With r²SCAN + a Boltzmann size-effect model, we obtain for CaAu2 [#74] (single-crystalline, specularity parameter p = 0, average over crystal orientations) (remark: not checked against measurements; its bulk resistivity comes from a calculation that missed its lab check) a 295 K resistivity of a square nanowire, 5 nm × 5 nm cross-section of 47.2 μΩ·cm, a 295 K resistivity of a square nanowire, 10 nm × 10 nm cross-section of 30.0 μΩ·cm, a 295 K resistivity of a square nanowire, 20 nm × 20 nm cross-section of 21.3 μΩ·cm and a 295 K resistivity of a square nanowire, 50 nm × 50 nm cross-section of 16.2 μΩ·cm. With r²SCAN+rVV10, we obtain for the band of the symmetric Si-C stretch of CH3 bonded to Si (one mode per cell) at the reacting site before the step Cl* + SiMe3* → SiMe3Cl (earlier: SiMe3Cl dissociates at its bond to Cl) on bare (111)-oriented Ir (computational cell 1.0 nm² in area) a mean bond length ⟨r⟩ of the stretching bonds of 1.881 angstrom and a Cartesian IFC between the bonded atoms in the bond direction of 13.6 eV/Å². Calculations on the reaction Al* + 3 F* + 2 pyridine(g) → Al vacancy + AlF3(py)2(g) (py = pyridine) at a top Al atom (originally bonded to 5 F) on α-AlF3(11-20) surface (periodic surface cell, 1.39 nm² in area) with ωB97M-V//r²SCAN+rVV10 (remark: not checked against measurements) yield an energy of the overall reaction per atom removed of 1.28 eV. With r²SCAN-D4//rev-vdW-DF2, we obtain for solid Mn(C14H23)2 (C14H23 has SMILES CC(C)c1cc(C(C)C)c(C(C)C)[cH-]1) (P-1 molecular crystal with 1 formula unit in the primitive unit cell) (remark: the same calculation in rev-vdW-DF2 missed its lab check on differences between like compounds; melting and decomposition are ignored; this method overstates metal-organics' vapor pressures, on average over tenfold) a decadic logarithm of the saturation pressure p_sat in Pa at 25 °C of -3.5, a decadic logarithm of the saturation pressure p_sat in Pa at 150 °C of 2.9, a decadic logarithm of the saturation pressure p_sat in Pa at 200 °C of 4.4, a decadic logarithm of the saturation pressure p_sat in Pa at 250 °C of 5.7 and a T_sub at a vapor pressure of 1 Torr of 404 K. Calculations on the transition state of the gas-phase protolysis SiCl(CH3)3 + PH3 → CH3SiCl(CH3)PH2 + CH4 (singlet path) with ωB97X-D3(BJ) yield a Si-C distance (breaking bond) of 2.15 angstrom, a Si–C Mayer BO (bond being broken) of 0.60, a H-P distance (breaking bond) of 1.94 angstrom, a H–P Mayer BO (bond being broken) of 0.31, an interatomic distance R(Si-P) of the incipient bond of 2.58 angstrom and a Mayer bond order (MBO) of the Si–P bond being formed of 0.59. With r²SCAN+rVV10, we obtain for the reaction O-AlEt(OH)* + H2O → O-Al(OH)2* + C2H6 (co-reactant's ligand exchange; following O-H* + AlEt3 → O-AlEt2* + C2H6 and then O-AlEt2* + H2O → O-AlEt(OH)* + C2H6; the grafted Al is bonded to one O and one OH of the surface) on low-cristobalite SiO2(101) carrying 4.9 single (Q³) SiOH groups per 100 Å² (simulation box cross-sectional area: 1.63 nm2) an Al–O interatomic distance for the new bond in the product structure of 1.72 angstrom and a H–O interatomic distance for the new bond in the product structure of 0.99 angstrom. With PBEsol on HSE06 geometries, we obtain for a lanthanum–vacancy defect pair (La(Zr)–V(O)) in monoclinic zirconium(IV) oxide (charge -2, spin 1/2, on the O site with 3 Zr at a mean 2.09 Å, about C1 symmetry, nucleus: Zr with 7 O at 2.06 to 2.26 Å, 3.55 Å from the atom with the most spin) (remark: hardly checked against measurements for such a metal; much of the isotropic part may be the PAW potential's error; the isotropic part is numerically unsure by about 3 MHz; the orbital term is left out, and may be large; the isotropic part lacks core polarization) a ⁹¹Zr Fermi contact term A_iso of -6.45 MHz. Calculations on Al on Sn's site next to Al on Sn's site in rutile SnO2 [P42/mnm] (in its lowest form at each charge) with HSEsol (remark: the supercell may bias an open shell's anisotropy; not checked against measurements) yield a dE_f/dε for biaxial strain in the (001) plane, tension positive, q = 0 of 152 meV/%, a dE_f/dε for uniaxial stress ∥ [100] (ε > 0 in tension, q = 0, min. over orientations) of 27 meV/% and a strain sensitivity of the defect formation energy under [100] uniaxial tensile stress, signed maximum over orientations (q = 0) of 33 meV/%. With DD-PBE0 on HSE06 geometries, we obtain for a germanium–hydrogen defect pair (Ge(Al)–H(i)) in aluminium nitride (charge -1, spin 1/2, about Cs symmetry, nucleus: Al with 4 N at 1.87 to 1.90 Å, 6.23 Å from the atom with the most spin, mean of 2 alike) (remark: this charge is never the stable one) an e²qQ/h of ²⁷Al of 2.28 MHz and a spin-up minus spin-down electron count in the atom's Voronoi cell of 0.002 electrons. Calculations on a hafnium–silicon defect pair (Hf(Al)–Si(Al)) in sapphire (aluminum(III) oxide) (q = +1, S = 1/2, approximately C3 symmetry) with HSE06 (remark: this charge is never the stable one) yield a combined contribution of all aluminum atoms to the net spin magnetisation of 0.02 electrons, a combined contribution of all hafnium atoms to the net spin magnetisation of 0.12 electrons, a combined contribution of all oxygen atoms to the net spin magnetisation of 0.44 electrons and a combined contribution of all silicon atoms to the net spin magnetisation of 0.42 electrons. Calculations on Bi on Al's site in Al8SbAs7 [F-43m] (an ordered alloy, on the 16e site with 4 As neighbours at a mean 2.48 Å) with HSE06 yield a 0–0 transition energy for electron capture starting from charge state +1 of 0.94 eV, an E_rel (e⁻ capture at q = +1) of 0.15 eV, an average phonon energy for electron capture in charge state +1 of 33 meV, a lower-bound estimate of the Huang–Rhys parameter S for electron trapping in charge state +1 of 4.6, a configuration-coordinate crossing-point barrier for electron capture by the +1 charge state of 1.03 eV and a PL peak position for radiative electron capture by the +1 charge state of 0.79 eV. With RPBE//rev-vdW-DF2, we obtain for CH2CCN* → CH2CC* + N* on Al/Cu-terminated θ-CuAl2(101) an activation energy (E_a) relative to the adsorbed reactant state of 1.20 eV. Calculations on Pca2₁ ZrO2 with 6.25% Sn on the cation sites (film orientation (001), biaxial strain 0%, one Zr30Sn2O64 SQS, switching path: uniform, polar ↔ spacer layer swap) with GGA-PBEsol (remark: the same calculation in r2SCAN+rVV10 missed its lab check; real films switch at far lower fields) yield a theoretical intrinsic coercivity from the steepest slope of the polarization-reversal path, forward of 9.6 MV/cm and an intrinsic coercive field for backward switching, from the steepest slope of the energy path of 9.6 MV/cm. With r²SCAN on HSE06 geometries, we obtain for a boron–vacancy defect pair (B(Si)–V(O)) in hafnium(IV) silicate [#141] (charge 0, spin 1/2, about Cs symmetry, nucleus: B with 3 O at 1.39 Å, part of the defect, 4.13 Å from the atom with the most spin) a ¹¹B quadrupolar coupling constant C_Q of 3.35 MHz and a spin-up minus spin-down electron count in the atom's Voronoi cell of 0.070 electrons. With r²SCAN+rVV10, we obtain for a C atom (in C12H30N4W; bonded to 3 H and N; C-N 1.47 Å; one of 3 alike) of reacted W(NtBu)2(NMe2)2 (turned into C12H31N4OW (with OH from the slab, on Hf and O)) on surface-hydroxylated m-HfO2(-111) (2.3 OH_t and 2.3 OH_br per nm²) (adsorbed at an areal density of 0.57/nm²) (remark: other products may be lower) a length of the shortest carbon–hydrogen bond of 1.09 angstrom, a longest C–H bond of 1.10 angstrom and a height above the topmost non-hydrogen atom of the adsorbate-free surface of 1.5 angstrom. Calculations on a Ga atom (bonded to 4 O; 3.28 Å from the defect) at an O vacancy (charge +2; the missing O was bonded to 1 Ga and 2 Zn; nearest metals Zn at 2.4 Å, Zn at 2.5 Å, Ga at 3.0 Å, Zn at 3.1 Å and Ga at 3.3 Å) in a-InGaZnO (In:Ga:Zn = 1:1:2) with r²SCAN (remark: such values missed their lab check; a learned potential made the glass) yield a ⁷¹Ga quadrupolar coupling constant C_Q of 7.6 MHz and an asymmetry η_Q of the quadrupole coupling tensor of 0.87. With rev-vdW-DF2, we obtain for an ordered monolayer of the amine C10H6F17N (R-NH2 → RNH2*, R = 1H,1H,2H,2H-perfluorodecyl) on Ti(0001) (clean surface) (grafting density 2.69 molecules/nm², 1 per simulation cell) (remark: this kind of calculation missed its lab check; r2SCAN+rVV10's magnetism here may be an artefact; without spin, though the layer may be magnetic) a monolayer thickness (top atom of the uncoated surface to top atom of the molecules, excluding H) of 11.7 angstrom. Calculations on a C atom (bonded to 3 H and C; C-C 1.52 Å) of intact adsorbed ZnEt2 on bare (10-10) face of beta-Si3N4 (adsorbed at an areal density of 0.76/nm²) with r²SCAN on r²SCAN+rVV10 geometries (remark: at best metastable, as a reacted form is lower) yield a Bader charge on C in the ground state of 0.01 e, a net Bader charge of the core-ionized carbon atom, core-hole charge included of -1.10 e and a Bader electrons gained by the adsorbate upon core-hole creation (overestimates the charge transfer) of 0.15. With ωB97M-V//ωB97X-D3(BJ), we obtain for gaseous ScCl2(OtBu) (name: (tert-butoxo)dichloroscandium) a Sc 3d contribution to the orbital occupied by the extra electron at the optimized anion geometry of 56 %, a Sc 4s contribution to the orbital occupied by the extra electron at the optimized anion geometry of 29 %, a contribution from outside the free atoms' occupied shells to the extra electron's orbital in the optimised anion of 14 % and a root-mean-square radius of the excess electron's orbital at the optimized anion geometry of 1.7 angstrom. With HSE06, we obtain for a manganese–sulfur defect pair (Mn(Ga)–S(N)) in gallium mononitride (charge 0, spin 5/2, about Cs symmetry, nucleus: Ga with 4 N at 1.90 to 1.96 Å, 3.22 Å from the atom with the most spin, mean of 2 alike) a C_Q(⁶⁹Ga) of -12.1 MHz, an asymmetry of the EFG tensor of 0.56, a spin-up minus spin-down electron count in the atom's Voronoi cell of 0.010 electrons, a s contribution to the site's PAW-sphere spin magnetisation of 0.003 electrons, a local p-channel spin population (PAW-sphere projection) of 0.004 electrons and a d-orbital spin population in the atom's PAW sphere of 0.003 electrons. With r²SCAN, we obtain for an O atom (bonded to 2 In and 1 Ga; 3.44 Å from the defect) at an O vacancy holding two H (charge +2; as one H on metal and a hydroxyl; the missing O was bonded to 3 Ga; nearest metals Ga at 1.8 Å, Ga at 2.1 Å, Ga at 2.1 Å, Ga at 3.1 Å and Ga at 3.6 Å) in In-Ga-O in the amorphous phase (In:Ga at. ratio 1:5) (remark: such values missed their lab check; a learned potential made the glass) a C_Q (e²qQ/h) of ¹⁷O of 5.71 MHz and an asymmetry η_Q of the quadrupole coupling tensor of 0.84. With r²SCAN+rVV10//rev-vdW-DF2, we obtain for Mo(NH2)(PF3)4* → Mo(NH)(PF3)4* + H* on the Mo/N-terminated β-Mo2N(001) surface (remark: this method puts whole depositions too far uphill; a bond is so stretched that an adsorbate may be little more than its pieces) a reaction energy with each species adsorbed separately of -0.05 eV. With r²SCAN, we obtain for interstitial O near the interface of SiO2 on Si(001) (model 2) (5.7 Å into the amorphous SiO2 from interface 2, bonded to 1 O + 1 Si at charge 0, bonded to 2 Si at charge -2) (remark: one site in one model; the same calculation in HSE06 missed its lab check) a spacing of the (q/q−1) and (q+1/q) charge transition levels, U_eff = ε(q/q−1) − ε(q+1/q), at q = -1 of -0.38 eV. With r²SCAN, we obtain for vacancy-mediated zirconium diffusion in wolfram [#223] (on the W sublattice, in a pair with one W vacancy) (remark: not checked against measurements) a migration energy along [100] of 3.90 eV, an upper bound on the 3D migration barrier of 4.03 eV, a peak energy of the highest impurity–vacancy exchange step, measured from the most strongly bound impurity–vacancy pair of 0.20 eV and a solute–vacancy binding energy (positive = attractive) of 0.76 eV. Calculations on La substituting for Ta in a stack of amorphous SiO2 sandwiched between TaN(001) electrodes, with 4.0 nm⁻² of excess O (in the interfacial atomic layer of the electrode at interface 1, 5 N and 1 O nearest neighbours, areal density 8.0×10¹³ cm⁻²) with r²SCAN (remark: one site in one model; includes another atom's leaving its site) yield a d_min of the La atom (bond to N) of 2.410 angstrom and a Bader charge of the La atom of 1.97 e. Calculations on the transition state for the gas-phase silylation reaction CoCl2 + Si2H6 → Co(SiH3)Cl + SiH3Cl (S = 3/2) with ωB97X-D3(BJ) yield an interatomic distance R(Si-Cl) of the incipient bond of 2.29 angstrom and a Mayer bond order (MBO) of the Si–Cl bond being formed of 0.68. With ωB97M-V/SMD//B3LYP-D4 with no outer waters, we obtain for the aqueous conversion of [Hg(C2H4NO2)(OH)(H2O)] (distorted seesaw, singlet, ligand bound by 1 amine N and 1 carboxyl O) to [Hg(C2H4NO2)(OH)(H2O)2] (seesaw, singlet, ligand bound by 1 amine N) (balanced by liquid water; ligand, in any protonation state: glycinate) (remark: not checked against measurements) a standard free energy change ΔG° at 25 °C of 21.4 kJ/mol. Calculations on initially bare diamond(100), with symmetric dimers (2×1), after adsorbing 1.0 HF per nm² (periodic surface cell, 1.01 nm² in area) with RPBE//r²SCAN+rVV10 (remark: r2SCAN+rVV10 missed its lab check on level shifts; r2SCAN+rVV10's magnetism here may be an artefact) yield an E_vac(modified) − E_vac(unmodified), each relative to the potential deep in the slab of -0.07 eV. With r²SCAN, we obtain for a regular Si-O bond near the interface of amorphous SiO2 on β-Ga2O3(-201) (1.7 Å into the amorphous SiO2 from interface 1, total charge 0, reaction: Si-O + a free H atom → Si• + H-O) (remark: one path at one site in one model; the bonds that change differ from those named; an end point may not be fully relaxed; a higher saddle may be missing; more than one step, with one saddle converged; not checked against measurements) a transition-state energy relative to the neutral site plus a free H atom of 0.88 eV. Calculations on the reaction MoF5(g) + 5/4 SiHCl3(g) + 5/4 H2(g) → Mo(s) + 5/4 SiF4(g) + 15/4 HCl(g) with ωB97M(2) with measured sublimation enthalpies (remark: the same calculation in ωB97M-V missed its lab check) yield a 298 K reaction enthalpy of -4.12 eV. With r²SCAN, we obtain for interstitial O in amorphous In-Ga-O with an In/Ga atomic ratio of 2/1 (site hosting a peroxide anion at net defect charge 0, cation–O distances 2.07 Å (Ga), 2.31 and 2.55 Å (both In) for one atom, 2.14 and 2.19 Å (both In) for the other) (remark: a learned potential made the glass; not checked against measurements, and a related check on crystals missed; the RPA puts such levels lower in energy; one site in one model) a (0/2-) defect level below the bottom of the conduction band of 0.70 eV. With r²SCAN on r²SCAN+rVV10 geometries, we obtain for the reaction Hf-O + NH3 → Hf-NH2 + H-O of one molecule with one Hf-O bond in a-HfAl2O5 (one scissile bond of 3.89 Å picked for a low-energy TS, attacked Hf centre bearing 6 O, departing O bearing 1 Al and 2 Hf at 64°, 67° and 134° to the scissile bond) (remark: not checked against measurements; a learned potential made the glass; other bonds change too; the search is unsure in glasses with a metal; counted from a lower form of the glass) an energy of the pre-reaction complex relative to the gas-phase molecule and the bare glass of -0.23 eV.